{"compound": "B1 yttrium monosulphide (001) surface", "system": "13.6 Å film", "method": "LDA", "vacuum work function [eV]": 2.7}
{"compound": "rhombohedral Hf2CoNiSi2", "space_group": "R3m", "system": "Sb dopant on a Si site (next to 3 Co and 1 Ni), 1 in 8", "method": "LDA", "remark": "doubtful: it includes the strain energy of another functional's geometry", "substitution energy [eV]": -0.2}
{"compound": "AgGaS2", "space_group": "Pna21", "system": "(010) surface, 11.9 Å film", "method": "r2SCAN", "valence band maximum below the vacuum level [eV]": 6.2}
{"compound": "cubic MnRu2As (110) surface", "space_group": "Fm-3m", "system": "6.3 Å film", "method": "PBEsol", "vacuum work function [eV]": 4.6}
{"compound": "tetragonal SrAu2ZnSn (100) surface", "space_group": "I-4m2", "system": "6.6 Å film", "method": "HSE06", "computed band gap [eV]": 0.0}
{"compound": "rhombohedral La3BiO6", "space_group": "R-3", "system": "P dopant on an O site (site 2 of 2), 1 in 24", "method": "BEEF-vdW", "total magnetization of the cell [μ_B]": 0.999, "maximum local spin moment [μ_B]": 0.317}
{"compound": "trigonal NaLiSiH6", "space_group": "P312", "system": "neutral H vacancy defect, 72-atom cell", "method": "PBEsol", "total magnetization of the cell [μ_B]": 0.926, "maximum local spin moment [μ_B]": 0.043}
{"compound": "orthorhombic ordered Sc0.5In0.5N (010) surface", "space_group": "Pmc21", "system": "12.2 Å film", "method": "HISS", "computed band gap [eV]": 2.7}
{"compound": "monoclinic YFe2O4", "space_group": "P2/m", "system": "Ni dopant on a Fe site, 1 in 8", "method": "HSE06", "remark": "doubtful: the cells may differ in a second way, such as a distortion that only some of them made, so their differences needn't come from the stated change", "maximum local spin moment [μ_B]": 4.003}
{"compound": "monoclinic BaSn5Te6", "space_group": "C2/m", "method": "rev-vdW-DF2", "computed band gap [eV]": 0.5}
{"compound": "monoclinic lutetium orthosilicate", "space_group": "P21/c", "method": "r2SCAN", "ΔEf [eV/atom]": -3.6}
{"compound": "rhombohedral RbLaSe2 (11-20) surface", "space_group": "R-3m", "system": "4.4 Å film", "method": "PBEsol", "valence band maximum below the vacuum level [eV]": 4.8}